## AgWO₄ (space group P2/c, monoclinic)
DFT-r2SCAN results
energy separation to the next valence band of the same spin: 0.00 eV

## MnWO₄ (space group C2/c, monoclinic)
r2SCAN+U+rVV10 results
energy separation to the next valence band of the same spin: 0.12 eV

## BaMnS2 (space group Pnma)
r2SCAN+rVV10 results
energy separation to the next valence band of the same spin: 0.00 eV

## Ca₃CoRhO₆ (space group P1̄, triclinic)
r2SCAN+U results
energy separation to the next valence band of the same spin: 0.01 eV

## Fe₂Cr(PO₄)₃ (space group R3̄c, rhombohedral)
r2SCAN+U results
energy separation to the next valence band of the same spin: 0.00 eV

## RbCo2SbBr8 (space group R-3)
r2SCAN+U+rVV10 results
energy separation to the next valence band of the same spin: 0.09 eV

## La2NTe (space group Cccm)
r2SCAN+rVV10 results
energy separation to the next valence band of the same spin: 0.77 eV

## Na₃CeAc₂S₆ (space group C2/m, monoclinic)
r2SCAN+rVV10 results
energy separation to the next valence band of the same spin: 1.98 eV
energy offset to the valence-band maximum of the other spin channel: 1.97 eV

## CsK2ZrCl8 (space group P2/m)
r2SCAN+rVV10 results
energy separation to the next valence band of the same spin: 1.07 eV

## BiMnTeO₆ (space group P2₁/c, monoclinic)
r2SCAN+U results
energy separation to the next valence band of the same spin: 0.00 eV

## K2PuI4Br2 (space group C2/m)
r2SCAN+rVV10 results
energy separation to the next valence band of the same spin: 0.09 eV

## C₁₄H₂₀Co₃N₂₂O₁₀ (space group P1̄, triclinic)
r2SCAN+rVV10 results
energy separation to the next valence band of the same spin: 0.10 eV
energy offset to the valence-band maximum of the other spin channel: 0.19 eV

## YWO₄ (space group Cmmm, orthorhombic)
r2SCAN+U results
energy separation to the next valence band of the same spin: 0.00 eV

## PdIrF6 (space group P-31c)
DFT-r2SCAN results
energy separation to the next valence band of the same spin: 0.00 eV

## KAuUTe3 (space group Cmcm)
r2SCAN+rVV10 results
energy separation to the next valence band of the same spin: 0.00 eV

## SrFeCmO4 (space group I4mm)
r2SCAN+U results
energy separation to the next valence band of the same spin: 0.19 eV